Computed values

compound  symmetry  theory  result
Hg$_{3}$AsSe$_{4}$I  P6$_{3}$mc  r2SCAN+rVV10  effective mass of holes in the a–b plane 2.8 m_e; c-axis hole effective mass 0.69 m_e
Nd$_{3}$CoAlS$_{7}$  P6$_{3}$  r2SCAN  effective mass of holes in the a–b plane 17 m_e; c-axis hole effective mass 2.8 m_e
C$_{12}$H$_{16}$N$_{2}$O$_{4}$S  C2  r2SCAN+rVV10  hole effective mass at 10° from [10$\bar{1}$] 14 m_e; effective hole mass along a direction tilted 24° from the normal to the a–b plane 24 m_e; effective hole mass parallel to b 37 m_e
LiAuI$_{2}$  R$\bar{3}$m  r2SCAN+rVV10  effective mass of holes in the a–b plane 1.1 m_e; c-axis hole effective mass 0.96 m_e
Rb3SmV2O8  P-3m1  r2SCAN  effective mass of holes in the a–b plane 4.4 m_e; c-axis hole effective mass 4.1 m_e
Ba$_{2}$InSbSe$_{5}$  Cmc2$_{1}$  r2SCAN+rVV10  hole effective mass along a 0.43 m_e; c-axis hole effective mass 0.59 m_e; effective hole mass parallel to b 2.5 m_e
Rb$_{2}$KZrOF$_{5}$  I4mm  r2SCAN  c-axis hole effective mass 1.4 m_e
Na$_{2}$MoReO$_{6}$  P2$_{1}$/c  r2SCAN+U  effective hole mass along the ab-plane normal 0.84 m_e; hole effective mass along a 2.8 m_e; effective hole mass parallel to b 3.1 m_e
SrIrSiO$_{6}$  P312  r2SCAN  effective mass of holes in the a–b plane 11 m_e; c-axis hole effective mass 31 m_e
Cs$_{2}$Cu$_{2}$TiS$_{4}$  P4$_{2}$/mcm  r2SCAN+rVV10  effective mass of holes in the a–b plane 1.4 m_e; c-axis hole effective mass 5.0 m_e
C$_{16}$H$_{22}$CuN$_{4}$O$_{10}$  P$\bar{1}$  r2SCAN+rVV10  hole effective mass at 5° from [1$\bar{1}$0] 20 m_e
Sr$_{2}$PtO$_{3}$  Immm  r2SCAN  effective hole mass parallel to b 0.60 m_e; hole effective mass along a 4.2 m_e
Ba$_{4}$CaZr$_{5}$O$_{15}$  Cmmm  r2SCAN  c-axis hole effective mass 1.6 m_e; hole effective mass along a 3.7 m_e; effective hole mass parallel to b 4.4 m_e
Na$_{2}$SbO(OH)$_{5}$  P$\bar{1}$  r2SCAN  hole effective mass at 25° from the normal to the bc plane 10 m_e; hole effective mass at 16° from [110] 14 m_e
C$_{8}$H$_{30}$N$_{4}$O$_{12}$P$_{4}$  P$\bar{1}$  r2SCAN+rVV10  hole effective mass along a 3.5 m_e
ScRhO$_{3}$  Cmcm  r2SCAN  c-axis hole effective mass 1.9 m_e; hole effective mass along a 5.0 m_e; effective hole mass parallel to b 8.6 m_e
barium gallate (BaGa$_{2}$O$_{4}$)  C2  r2SCAN  hole effective mass at 4° from the a axis 5.8 m_e; effective hole mass along a direction tilted 4° from the normal to the a–b plane 15 m_e; effective hole mass parallel to b 27 m_e
SrGa$_{4}$O$_{7}$  C2/c  r2SCAN  c-axis hole effective mass 0.97 m_e
CaAgBiF6  P42nm  r2SCAN  effective mass of holes in the a–b plane 8.0 m_e
LiHgPu$_{2}$O$_{8}$  Cmmm  r2SCAN  c-axis hole effective mass 0.23 m_e; hole effective mass along a 6.1 m_e
Cs3US4  P2/c  r2SCAN+rVV10  hole effective mass along [101] 34 m_e; effective hole mass parallel to b 47 m_e
NpSe2I2  C2/m  r2SCAN+rVV10  effective hole mass parallel to b 2.4 m_e; effective hole mass along a direction tilted 2° from the c axis 4.8 m_e; hole effective mass at 2° from the normal to the bc plane 6.6 m_e
NaVCl$_{2}$F$_{4}$  C2/m  r2SCAN  effective hole mass parallel to b 4.2 m_e; effective hole mass along a direction tilted 6° from the c axis 4.2 m_e; hole effective mass at 6° from the normal to the bc plane 14 m_e
Zn$_{2}$GaCr$_{3}$Se$_{8}$  R$\bar{3}$m  r2SCAN  effective mass of holes in the a–b plane 0.89 m_e; c-axis hole effective mass 1.9 m_e